DFT results

Compound & System & Functional & Remark & Result \\
\hline
the reaction CHCHCCHCH* → CHCHCCHC* + H* on Ir(100) & - & r2SCAN+rVV10//rev-vdW-DF2 & the same calculation in rev-vdW-DF2 missed its lab check & activation barrier from the adsorbed reactant 1.21 eV \\
Mo((CH₃)₃CN)2(N(CH₃)₂)2* dissociating to Mo((CH₃)₃CN)(N(CH₃)₂)2* + (CH₃)₃CN* on Mo(321) with θ(H) = 7.8 nm⁻² & slab area 1.67 × 10⁻¹⁴ cm² per cell & RPBE//rev-vdW-DF2 & the reactant is unbound in this method, so this means little & activation barrier from the adsorbed reactant 0.04 eV \\
RuH₂(PF₃)₄* → RuH(PF₃)₄* + H* on Ru(0001) precovered with 5.7 CO/nm² & slab area 1.59 × 10⁻¹⁴ cm² per cell & RPBE//rev-vdW-DF2 & it may split as it lands; the reactant is unbound in this method, so this means little & activation barrier from the adsorbed reactant 0.16 eV \\
reaction CH₃CH₂I* → CH₂CH₂I* + H* on Rh(111) precovered with 1.3 hfac per nm² & 1.57 nm² cell, hfac: hexafluoroacetylacetonate & r2SCAN+rVV10//rev-vdW-DF2 & the same calculation in rev-vdW-DF2 missed its lab check on clean surfaces' barriers; the slab's lower magnetic state isn't used; further bonds break past the saddle & activation barrier from the adsorbed reactant 0.75 eV \\
CH₂C(CH₂)NCHCHN* → CH₂C(CH₂)N* + CHCHN* on Al-terminated NiAl(100) & - & optB88-vdW//rev-vdW-DF2 & the same calculation in rev-vdW-DF2 missed its lab check & activation barrier from the adsorbed reactant 1.15 eV \\
Ni(CH₂CHCH₂)₂* scission to Ni(CH₂CHCH₂)(CH₂CHCH)* + H* over Ni-terminated δ-phase Ni₂Si (100) (lattice axes b < a < c) carrying 6.7 preadsorbed CH₃ per nm² & slab area 1.05 × 10⁻¹⁴ cm² per cell & RPBE//rev-vdW-DF2 & the surface itself rearranges; the layer rearranges into a higher form than its reference, and a lower one may exist; getting through the layer probably has a higher barrier; the reactant is unbound in this method, so this means little & activation barrier from the adsorbed reactant 2.27 eV \\
reaction Co(Me-amd)2* → Co(CH3NC(CH2)NCH3)(Me-amd)* + H* on Si-terminated CoSi2(111) precovered with 6.1 Co per nm² & 1.49 nm² cell, Me-amd: N,N'-dimethylacetamidinate & optB88-vdW//rev-vdW-DF2 & the same calculation in rev-vdW-DF2 missed its lab check on clean surfaces' barriers; the program warned about an electronic state & activation barrier from the adsorbed reactant 0.61 eV; energy of the transition state relative to the gas-phase reactant -3.53 eV \\
CH₂C(CH)O* → CHC(CH)O* + H* on Al/Ru-terminated RuAl(110) & - & optB88-vdW//rev-vdW-DF2 & the same calculation in rev-vdW-DF2 missed its lab check & activation barrier from the adsorbed reactant 1.15 eV \\
the reaction SiH2I2* → SiHI2* + H* on Co/Si-terminated CoSi(100) precovered with 5.1 I per nm² & 1.17 nm² cell & r2SCAN+rVV10//rev-vdW-DF2 & the same calculation in rev-vdW-DF2 missed its lab check on clean surfaces' barriers; it may split as it lands; the layer rearranges into a higher form than its reference, and a lower one may exist; the search may have missed a lower arrangement of the layer; the slab's lower magnetic state isn't used & activation barrier from the adsorbed reactant 0.35 eV \\